First-principles data

Task: estimate the HSE06 result for Ni substituting for Al in 2H-AlN (charge +1, spin 1, about C3v symmetry, nucleus: N with 1 Ni at 1.93 Å and 3 Al at 1.94 Å, 1.93 Å from the atom with the most spin) (remark: may be spin-contaminated).
Answer: nitrogen-14 hyperfine interaction tensor eigenvalue closest to zero 10.2 MHz, ¹⁴N principal hyperfine coupling constant (middle by magnitude) 10.2 MHz, principal ¹⁴N hyperfine coupling constant of largest magnitude -11.2 MHz and core spin-polarisation contribution to the ¹⁴N Fermi contact term 6.14 MHz